formula; symmetry; case; theory; remark; result
Zr(NMe2)4 adsorbed on fluorinated bixbyite Y2O3(111), with 3.1 bridging F per nm²; -; coverage 0.52 per nm², intact; HSE06-D3//r2SCAN+rVV10; not checked against measurements; adsorption energy E_ads (negative = exothermic) -2.94 eV
S_Si in C54-TiSi2(131) (Si/Ti termination, site depth 0.5 Å); -; axes a < b < c; rev-vdW-DF2; run without spin, though it may be magnetic; "vertical offset of S above the highest atoms of the clean substrate -0.42 Å; off-center displacement of S 0.15 Å; distance between S and the closest Ti atom 2.48 Å; distance between S and the closest Si atom 2.61 Å; Bader effective charge of S -1.03 e; maximum host-atom displacement Δr_max 0.20 Å"
CH3CH2I* → CH2CH2I* + H* on Mo(110) already carrying 10.7 × 10¹⁴ O adatoms/cm²; -; 1.12 nm² cell; optB88-vdW//rev-vdW-DF2; "the same calculation in rev-vdW-DF2 missed its lab check on clean surfaces' barriers; the layer has a lower arrangement that the search missed; the barrier may be too high, as the path starts above the reactants' lowest state; the layer rearranges into a higher form than its reference, and a lower one may exist; further bonds break past the saddle"; energy barrier for the surface reaction from the adsorbed initial state 1.27 eV
substitutional Zr on one Si site 1.9 Å below the Si-terminated PtSi(011) surface; -; axes b < a < c; rev-vdW-DF2; -; "vertical offset of Zr above the highest atoms of the clean substrate -1.96 Å; off-center displacement of Zr 0.55 Å; distance between Zr and the closest Pt atom 2.64 Å; distance between Zr and the closest Si atom 2.89 Å; Bader effective charge of Zr 1.70 e; maximum host-atom displacement Δr_max 1.01 Å"
Al2O3/Ge(001) interface with a nearby oxygen vacancy; -; 2.5 Å into the amorphous Al2O3 from interface 1, the upper (001) face of Ge against Al2O3, total charge +1, reaction: H in the O vacancy → the vacancy + H on a nearby anion; DFT-r2SCAN; "one path at one site in one model; more than one step, with one saddle converged; not checked against measurements"; "activation barrier in the forward direction 2.54 eV; activation energy of the reverse reaction 0.31 eV"
copper; Fm-3m; cleavage through a sheet of S on Cu sites in the (111) plane, 9.04 S per nm² or 1 per 2 primitive cells of the plane, neutral cell, cut between atomic planes 2.06 Å apart; DFT-r2SCAN; -; "rigid-body separation energy E_sep at a crack opening of 2.2 Å 1.172 J/m^2; unrelaxed cleavage energy at full separation 1.295 J/m^2"
Si substituting for Ru at the RuAl(110)/Ti-terminated TiN(111) coincidence interface; -; substituting on the most open Ru site, one solute atom per 1.64 nm², matched at 13:21 surface cells, rotated by 11.3°, TiN strained by 1.7% and -1.2%; DFT-r2SCAN; "not checked against measurements; an idealized interface, with no sites tried inside the TiN"; segregation energy relative to a substitutional site in bulk RuAl (negative = favorable segregation) 0.20 eV
MoCl5 adsorbed on the clean GaAs(110) surface; -; coverage 0.74 per nm², intact; HSE06-D3//r2SCAN+rVV10; "the same calculation in r2SCAN+rVV10 missed its lab check; partly dissociated, with a bond stretched by over 18%"; adsorption energy E_ads (negative = exothermic) -2.73 eV
the gas-phase protolysis Nb(OH)3Cl2 + H2O → Nb(OH)4Cl + HCl; -; -; r2SCAN-D4//ωB97X-D3(BJ); "the same calculation in ωB97M-V missed its lab check on activation energies; DFT didn't confirm the whole path"; TS enthalpy at 298 K relative to separated reactants (singlet pathway, step 1 of 2) -9.1 kJ/mol
a-Si3N4 with 4.3 NH2/nm² and 4.3 NH/nm²; -; N atom (bonded to 2 C and Zr, and to Si of the surface) of intact adsorbed ZrCp(NMe2)3, coverage 0.86 per nm²; r2SCAN ΔSCF on r2SCAN+rVV10 geometries; "not checked against measurements; one small patch, and a learned potential made the glass; the surface is metastable, as it has a lower form; partly dissociated, with a bond stretched by over 18%; a bond of the surface opens"; "core-electron binding-energy shift, N 1s, relative to N bonded to 2 C and Zr in ZrCp(NMe2)3 gas, averaged over 3 such sites 0.66 eV; initial-state part of the N 1s shift (relative to N bonded to 2 C and Zr in gaseous ZrCp(NMe2)3, a mean over 3 such atoms) 1.46 eV; final-state (screening) part of the N 1s shift (relative to N bonded to 2 C and Zr in gaseous ZrCp(NMe2)3, a mean over 3 such atoms) -0.80 eV"
amorphous In-Ga-O with In:Ga = 1:2; -; "In atom (bonded to 5 O; to 6 O without the defect; 2.37 Å from the defect) at an O vacancy (charge +2; the missing O was bonded to 3 In and 1 Ga; nearest metals Ga at 2.3 Å, In at 2.3 Å, In at 2.4 Å, In at 2.7 Å and Ga at 2.9 Å)"; HSE06 on r2SCAN geometries; "such values missed their lab check, which had only other elements; a learned potential made the glass"; ¹¹⁵In quadrupolar coupling constant C_Q 254 MHz
wurtzite aluminum nitride; -; Ir_Al defect, charge 0, spin 1, about C3v symmetry, nucleus: Al with 4 N at 1.89 to 1.90 Å, 5.4 Å from the atom with the most spin, mean of 3 alike; DFT-HSE06; the isotropic part lacks core polarization; "²⁷Al isotropic hyperfine coupling constant 0.38 MHz; ²⁷Al anisotropic hyperfine constant b (A∥ = a + 2b) 0.13 MHz"
reactant complex of the gas-phase insertion WH2Cp2 + SiHCl → WH(SiH2Cl)Cp2; -; singlet; PW6B95-D3(BJ)//ωB97X-D3(BJ); not checked against measurements; H − H(separated reactants) at 298 K -95.1 kJ/mol
low-density a-InGaZnO4 (ρ = 5.24 g/cm³); -; "O atom (bonded to 2 In and 1 Ga; 3.10 Å from the defect) at an O vacancy with one H 2.4 Å away (charge -1; as H on metal; the missing O was bonded to 1 Ga and 2 Zn; the metals nearest to the vacant site are Zn at 1.5 Å, Ga at 1.6 Å, Zn at 1.6 Å, Zn at 3.5 Å and Ga at 3.6 Å)"; LAK on r2SCAN geometries; "such values missed their lab check; a learned potential made the glass; metals trap two of the electrons, and in HSE06 such forms are almost never as stable as charge +1"; C_Q(¹⁷O) 4.15 MHz
isolated slab of 6 cation layers cut parallel to the (100) plane of β-Ga2O3 (space group C2/m); -; indexed on a 12.2 × 3.0 × 5.8 Å cell, 2×1 cell, bare, doped with 2 N for O and 1 O vacancy per 35 Å² cell, dopants in the middle layers; r2SCAN+rVV10; not checked against measurements; "mean Δ bond vector, doped vs undoped, cation layer 1 from the surface, symmetrized over both faces 0.03 Å; mean Δ bond vector, doped vs undoped, cation layer 2 from the surface, symmetrized over both faces 0.08 Å; mean Δ bond vector, doped vs undoped, cation layer 3 from the surface, symmetrized over both faces 0.79 Å"
C interstitial near the nitrided SiO2/4H-SiC interface on the polar (0001) and (000-1) faces; -; 5.6 Å into the amorphous SiO2 from interface 2, the C face, (000-1), of 4H-SiC against nitrided SiO2, bonded to 2 O + 1 Si at charge +2, bonded to 1 O + 2 Si at charge -2; TASK; "one site in one model; includes a wider rearrangement of the stack; not converged with the cell's size; the same calculation in HSE06 missed its lab check"; effective correlation energy U for defect charge q = +1 -1.48 eV